Calculated properties

ScGaO3 in C2/m
functional: MACE-MPA-0 (machine-learned potential)
GH: 68.01 GPa
E_Hill: 177.0 GPa
maximum zone-centre phonon frequency ω_max of the modelled cell: 686.0 cm^-1
Hill-averaged Poisson ratio: 0.301
longitudinal wave velocity of the polycrystalline aggregate: 7.329 km/s
shear sound speed (polycrystalline): 3.908 km/s

ordered In₁.₅Ga₀.₅O₃ in R3
functional: HSE06@PBE
computed maximum gap around the Fermi energy: 2.623 eV
computed energy of the lowest unoccupied state relative to the highest occupied state: 2.623 eV